DFT results

(CH₃)₃CNH₂ on EtCp-precovered Mo(110) (2.3 EtCp/nm²), simulation cell of 1.75 nm² in the surface plane / RPBE//rev-vdW-DF2 (remark: the same calculation in rev-vdW-DF2 missed its lab check on clean surfaces) / surface binding energy of the adsorbate, Eb (negative if bound) 0.56 eV
CH₃OH/Rh(100) / rev-vdW-DF2 (remark: this method missed its lab check) / surface binding energy of the adsorbate, Eb (negative if bound) -0.67 eV / formation energy w.r.t. CH₄(g) + H₂O(g) + H₂(g) 0.50 eV
Ni(iPr-amd)2 adsorbed on Ni/Si-terminated NiSi(111) precovered with 0.6 iPr-amd per nm², 1.54 nm² cell, iPr-amd: N,N'-diisopropylacetamidinate / RPBE//rev-vdW-DF2 (remark: the same calculation in rev-vdW-DF2 missed its lab check on clean surfaces; the surface itself rearranges) / surface binding energy of the adsorbate, Eb (negative if bound) 1.70 eV
iPrOH adsorbed on bare GaN(10-10), undissociated, 1.01 molecules/nm² / HSE06-D3//r²SCAN+rVV10 (remark: not checked against measurements; at best metastable, as a reacted form is lower in r2SCAN+rVV10) / adsorption energy, negative when adsorption is favourable -1.79 eV
octafluorocyclobutane adsorbed on Ge(100)-(2×1), with one OH and one H on each dimer, and every OH on the same side of the row, undissociated, 0.78 molecules/nm² / HSE06-D3//r²SCAN+rVV10 (remark: not checked against measurements) / adsorption energy, negative when adsorption is favourable -0.30 eV
RuOF₄* on F-precovered Ru(0001), 11.8 F nm⁻², simulation cell of 1.02 nm² in the surface plane / rev-vdW-DF2 (remark: this method missed its lab check on clean surfaces) / surface binding energy of the adsorbate, Eb (negative if bound) -0.24 eV
AlHI2 adsorbed on Al-terminated D023-ZrAl3(110) / r²SCAN+rVV10//rev-vdW-DF2 (remark: the same calculation in rev-vdW-DF2 missed its lab check) / surface binding energy of the adsorbate, Eb (negative if bound) -2.75 eV / reaction energy of formation from solid aluminum, gaseous HI and gaseous H₂ -4.20 eV
CHCNH₂ adsorbed on the Al/Cu-terminated (001) surface of η2-CuAl, indexed with b < c < a / optB88-vdW//rev-vdW-DF2 (remark: the same calculation in rev-vdW-DF2 missed its lab check) / surface binding energy of the adsorbate, Eb (negative if bound) -2.73 eV / formation energy w.r.t. CH₄(g) + NH₃(g) + H₂(g) 2.31 eV
Ir(Me-amd)(CO)2 adsorbed on Ir(111) precovered with 5.6 CO per nm², 1.61 nm² cell, Me-amd: N,N'-dimethylacetamidinate / RPBE//rev-vdW-DF2 (remark: the same calculation in rev-vdW-DF2 missed its lab check on clean surfaces) / surface binding energy of the adsorbate, Eb (negative if bound) 0.65 eV / weakening of adsorption relative to the clean surface (positive if weaker) 2.11 eV
adsorbed Cl atom on the Si-terminated NiSi₂(111) surface precovered with 3.5 N(CH₃)₂/nm², simulation cell of 1.15 nm² in the surface plane / rev-vdW-DF2 (remark: this method missed its lab check on clean surfaces) / surface binding energy of the adsorbate, Eb (negative if bound) -3.42 eV / weakening of adsorption relative to the clean surface (positive if weaker) 0.15 eV